Calculated properties

* ScCo4Ga3 in P4/mmm, #123: r2SCAN+SOC magnetocrystalline anisotropy energy per unit volume -0.25 MJ/m³, E_MCA -0.040 meV per magnetic atom
* Cr5Pt3 in Cmmm, #65: r2SCAN+SOC magnetocrystalline anisotropy energy per unit volume 2.14 MJ/m³, E_MCA 0.31 meV per magnetic atom, anisotropy field 16 T, dimensionless magnetic hardness (κ) 4.85, upper limit of the energy product 23 kJ/m³
* Mn2Fe3Ga3 in Pmmm, #47: r2SCAN+SOC magnetocrystalline anisotropy energy per unit volume 0.91 MJ/m³, E_MCA 0.12 meV per magnetic atom, anisotropy field 1.5 T, dimensionless magnetic hardness (κ) 0.71, upper limit of the energy product 458 kJ/m³
* Sc2Ru3Ga in R-3m: r2SCAN+SOC magnetocrystalline anisotropy energy per unit volume 0.45 MJ/m³, E_MCA 0.092 meV per magnetic atom, anisotropy field 5.0 T, dimensionless magnetic hardness (κ) 3.33, upper limit of the energy product 10 kJ/m³
* CrRh in Cmmm, #65: r2SCAN+SOC magnetocrystalline anisotropy energy per unit volume 0.27 MJ/m³, E_MCA 0.046 meV per magnetic atom
* Co6NiPt12 in R-3: r2SCAN+SOC magnetocrystalline anisotropy energy per unit volume -1.77 MJ/m³, E_MCA -0.42 meV per magnetic atom
* ScFe6Ge6 in P6/mmm, #191: r2SCAN+SOC magnetocrystalline anisotropy energy per unit volume -0.32 MJ/m³, E_MCA -0.059 meV per magnetic atom
* NiRh4CuIn2 in P4/mmm, #123: r2SCAN+SOC magnetocrystalline anisotropy energy per unit volume -0.35 MJ/m³, E_MCA -0.26 meV per magnetic atom